DFT results

[MACE-MPA-0 (machine-learned potential)] LaSc2NSe2 [P-3m1]: G_VRH = 53.87 GPa, polycrystalline Young's modulus (Hill) = 134.7 GPa, elastic constant C11 = 145.8 GPa, elastic constant C12 = 52.82 GPa, elastic constant C13 = 61.30 GPa, elastic constant C33 = 169.0 GPa
[MACE-MPA-0 (machine-learned potential)] CoAg7 [Fmmm]: G_VRH = 29.09 GPa, polycrystalline Young's modulus (Hill) = 78.69 GPa, VRH Poisson's ratio = 0.353, longitudinal sound speed in the polycrystalline material = 3.608 km/s, transverse elastic wave velocity in the polycrystal = 1.721 km/s, Debye temperature from elastic wave velocities = 223.2 K
[MACE-MPA-0 (machine-learned potential)] Zn3InGaS6 [R3m]: G_VRH = 23.84 GPa, polycrystalline Young's modulus (Hill) = 63.17 GPa, elastic constant C11 = 100.6 GPa, elastic constant C12 = 48.73 GPa, elastic constant C13 = 38.94 GPa, elastic constant C33 = 89.75 GPa
[SevenNet-l3i5 (machine-learned potential)] SrLa2ZrO6 [R-3]: G_VRH = 49.22 GPa, polycrystalline Young's modulus (Hill) = 125.2 GPa, elastic constant C11 = 188.1 GPa, elastic constant C12 = 83.97 GPa, elastic constant C13 = 40.60 GPa, elastic constant C33 = 139.4 GPa
[PET-MAD-S 1.6 (machine-learned potential)] Cs2N3I [P4/mbm]: G_VRH = 8.93 GPa, polycrystalline Young's modulus (Hill) = 22.25 GPa, elastic constant C11 = 26.42 GPa, elastic constant C12 = 10.29 GPa, elastic constant C13 = 8.58 GPa, elastic constant C33 = 23.77 GPa
[MACE-MPA-0 (machine-learned potential)] MgCdZn2O4 [R3m]: G_VRH = 31.02 GPa, polycrystalline Young's modulus (Hill) = 85.00 GPa, elastic constant C11 = 154.1 GPa, elastic constant C12 = 85.05 GPa, elastic constant C13 = 81.42 GPa, elastic constant C33 = 179.6 GPa
[PET-OMat-S (machine-learned potential)] ZrV3B4 [Pmm2]: G_VRH = 168.1 GPa, polycrystalline Young's modulus (Hill) = 404.1 GPa, VRH Poisson's ratio = 0.202, longitudinal sound speed in the polycrystalline material = 8.795 km/s, transverse elastic wave velocity in the polycrystal = 5.377 km/s, Debye temperature from elastic wave velocities = 813.6 K
[PET-OMat-S (machine-learned potential)] Sc4CuRuAg4 [Cmmm]: G_VRH = 33.94 GPa, polycrystalline Young's modulus (Hill) = 90.79 GPa, highest Γ-point phonon frequency of the simulation cell = 245.6 cm^-1, VRH Poisson's ratio = 0.338, longitudinal sound speed in the polycrystalline material = 4.424 km/s, transverse elastic wave velocity in the polycrystal = 2.191 km/s
[PET-MAD-S 1.6 (machine-learned potential)] NaK2F3 [I4/mmm]: G_VRH = 20.65 GPa, polycrystalline Young's modulus (Hill) = 52.18 GPa, elastic constant C11 = 63.00 GPa, elastic constant C12 = 32.94 GPa, elastic constant C13 = 14.24 GPa, elastic constant C33 = 81.80 GPa
[MACE-MPA-0 (machine-learned potential)] Ba6In2ON [Fm-3m]: G_VRH = 10.72 GPa, polycrystalline Young's modulus (Hill) = 28.80 GPa, highest Γ-point phonon frequency of the simulation cell = 229.4 cm^-1, VRH Poisson's ratio = 0.343, longitudinal sound speed in the polycrystalline material = 2.948 km/s, transverse elastic wave velocity in the polycrystal = 1.440 km/s
[PET-OMAD-S (machine-learned potential)] KNa2BiO4 [I-42m]: G_VRH = 13.38 GPa, polycrystalline Young's modulus (Hill) = 35.55 GPa, elastic constant C11 = 84.60 GPa, elastic constant C12 = 23.99 GPa, elastic constant C13 = 24.50 GPa, elastic constant C33 = 32.16 GPa
[PET-OMat-S (machine-learned potential)] Zr4InGa [C2/m]: G_VRH = 41.77 GPa, polycrystalline Young's modulus (Hill) = 108.8 GPa, VRH Poisson's ratio = 0.302, longitudinal sound speed in the polycrystalline material = 4.570 km/s, transverse elastic wave velocity in the polycrystal = 2.435 km/s, Debye temperature from elastic wave velocities = 290.9 K
[PET-OMat-S (machine-learned potential)] AgSn2As3 [Cc]: G_VRH = 16.39 GPa, polycrystalline Young's modulus (Hill) = 44.09 GPa, VRH Poisson's ratio = 0.345, longitudinal sound speed in the polycrystalline material = 3.568 km/s, transverse elastic wave velocity in the polycrystal = 1.735 km/s, Debye temperature from elastic wave velocities = 189.0 K
[r2SCAN meta-GGA] HfSnO4 [P21/c]: G_VRH = 103.3 GPa, polycrystalline Young's modulus (Hill) = 268.1 GPa, VRH Poisson's ratio = 0.298, longitudinal sound speed in the polycrystalline material = 6.644 km/s, transverse elastic wave velocity in the polycrystal = 3.564 km/s
[BEEF-vdW] Cd2HgS2Te [P3m1]: G_VRH = 12.88 GPa, polycrystalline Young's modulus (Hill) = 34.90 GPa, elastic constant C11 = 60.56 GPa, elastic constant C12 = 30.48 GPa, elastic constant C13 = 27.15 GPa, elastic constant C33 = 69.44 GPa
[PET-OMAD-S (machine-learned potential)] SnSi3 [Cmcm]: G_VRH = 35.40 GPa, polycrystalline Young's modulus (Hill) = 91.05 GPa, VRH Poisson's ratio = 0.286, hardness (Vickers, empirical estimate) = 5.346 GPa, longitudinal sound speed in the polycrystalline material = 5.705 km/s, transverse elastic wave velocity in the polycrystal = 3.124 km/s
[MACE-MPA-0 (machine-learned potential)] ScAl2In3Se6 [Cm]: G_VRH = 16.68 GPa, polycrystalline Young's modulus (Hill) = 43.65 GPa, highest Γ-point phonon frequency of the simulation cell = 279.9 cm^-1, ScInSe2–AlInSe2 mixing energy (R3m endmembers as reference) = 19.39 meV atom⁻¹, VRH Poisson's ratio = 0.308, longitudinal sound speed in the polycrystalline material = 3.432 km/s
[PET-OMat-S (machine-learned potential)] HfNiAs [P63/mmc]: G_VRH = 71.09 GPa, polycrystalline Young's modulus (Hill) = 185.8 GPa, elastic constant C11 = 281.2 GPa, elastic constant C12 = 165.4 GPa, elastic constant C13 = 92.40 GPa, elastic constant C33 = 214.6 GPa
[PET-OMAD-S+D3(BJ) (machine-learned potential)] Ga4TeSe3 [Pm]: G_VRH = 20.93 GPa, polycrystalline Young's modulus (Hill) = 52.63 GPa, highest Γ-point phonon frequency of the simulation cell = 300.4 cm^-1, GaSe–GaTe mixing energy (R3m endmembers as reference) = 15.97 meV atom⁻¹, VRH Poisson's ratio = 0.257
[PET-OMat-S (machine-learned potential)] MgScSe2 [P4/mmm]: G_VRH = 33.88 GPa, polycrystalline Young's modulus (Hill) = 87.46 GPa, elastic constant C11 = 119.9 GPa, elastic constant C12 = 60.62 GPa, elastic constant C13 = 33.86 GPa, elastic constant C33 = 131.2 GPa
[MACE-MPA-0+D3(BJ) (machine-learned potential)] CsAuSe2O8 [P-1]: G_VRH = 8.12 GPa, polycrystalline Young's modulus (Hill) = 21.17 GPa, VRH Poisson's ratio = 0.304, longitudinal sound speed in the polycrystalline material = 2.502 km/s, transverse elastic wave velocity in the polycrystal = 1.328 km/s, Debye temperature from elastic wave velocities = 167.0 K
[PET-MAD-S 1.6 (machine-learned potential)] Al6SbAsTe4 [C2/m]: G_VRH = 42.75 GPa, polycrystalline Young's modulus (Hill) = 105.3 GPa, highest Γ-point phonon frequency of the simulation cell = 309.4 cm^-1, Al3SbTe2–Al3AsTe2 mixing energy (Immm endmembers as reference) = 2.354 meV atom⁻¹, VRH Poisson's ratio = 0.232, longitudinal sound speed in the polycrystalline material = 4.854 km/s
[MACE-MPA-0 (machine-learned potential)] Ca2PdSe [R-3m]: G_VRH = 22.32 GPa, polycrystalline Young's modulus (Hill) = 57.03 GPa, elastic constant C11 = 71.37 GPa, elastic constant C12 = 23.85 GPa, elastic constant C13 = 32.17 GPa, elastic constant C33 = 65.84 GPa
[PET-OMat-S+D3(BJ) (machine-learned potential)] InAu2AsSe4 [P1]: G_VRH = 7.09 GPa, polycrystalline Young's modulus (Hill) = 19.60 GPa, VRH Poisson's ratio = 0.383, longitudinal sound speed in the polycrystalline material = 2.291 km/s, transverse elastic wave velocity in the polycrystal = 0.997 km/s, Debye temperature from elastic wave velocities = 112.9 K
[DFT (PBEsol)] PdNiBi [P-62m]: G_VRH = 15.79 GPa, polycrystalline Young's modulus (Hill) = 44.83 GPa, elastic constant C11 = 121.1 GPa, elastic constant C12 = 100.7 GPa, elastic constant C13 = 65.89 GPa, elastic constant C33 = 132.3 GPa
[PET-MAD-S 1.6 (machine-learned potential)] Li2Sc2Se3Te [C2]: G_VRH = 8.85 GPa, polycrystalline Young's modulus (Hill) = 24.12 GPa, VRH Poisson's ratio = 0.363, longitudinal sound speed in the polycrystalline material = 3.451 km/s, transverse elastic wave velocity in the polycrystal = 1.601 km/s, Debye temperature from elastic wave velocities = 176.5 K
[SevenNet-0+D3(BJ) (machine-learned potential)] Mo2O2BrCl7 [P1]: G_VRH = 14.81 GPa, polycrystalline Young's modulus (Hill) = 38.78 GPa, highest Γ-point phonon frequency of the simulation cell = 775.6 cm^-1, VRH Poisson's ratio = 0.310
[SevenNet-0 (machine-learned potential)] ZrTi3S8 [R-3m]: G_VRH = 22.76 GPa, polycrystalline Young's modulus (Hill) = 57.73 GPa, highest Γ-point phonon frequency of the simulation cell = 333.6 cm^-1, VRH Poisson's ratio = 0.268, longitudinal sound speed in the polycrystalline material = 4.683 km/s, transverse elastic wave velocity in the polycrystal = 2.636 km/s
[EAM (force field)] Zr8FeNi3 [P422]: G_VRH = 36.33 GPa, polycrystalline Young's modulus (Hill) = 99.28 GPa, highest Γ-point phonon frequency of the simulation cell = 263.5 cm^-1, VRH Poisson's ratio = 0.366, longitudinal sound speed in the polycrystalline material = 4.806 km/s, transverse elastic wave velocity in the polycrystal = 2.208 km/s
[SevenNet-0 (machine-learned potential)] TaWMo3 [I4mm]: G_VRH = 23.78 GPa, polycrystalline Young's modulus (Hill) = 69.02 GPa, elastic constant C11 = 298.0 GPa, elastic constant C12 = 221.9 GPa, elastic constant C13 = 207.6 GPa, elastic constant C33 = 264.6 GPa
[SevenNet-l3i5 (machine-learned potential)] Ag2Ga2SeSTe2 [C2]: G_VRH = 13.66 GPa, polycrystalline Young's modulus (Hill) = 37.09 GPa, highest Γ-point phonon frequency of the simulation cell = 291.1 cm^-1, AgGaSeTe–AgGaSTe mixing energy (I212121 endmembers as reference) = -1.742 meV atom⁻¹, VRH Poisson's ratio = 0.357, longitudinal sound speed in the polycrystalline material = 3.373 km/s
[MACE-MPA-0 (machine-learned potential)] Nb3Co [Pm-3n]: G_VRH = 67.80 GPa, polycrystalline Young's modulus (Hill) = 183.3 GPa, elastic constant C11 = 361.7 GPa, elastic constant C12 = 128.3 GPa, elastic constant C44 = 46.36 GPa, VRH Poisson's ratio = 0.352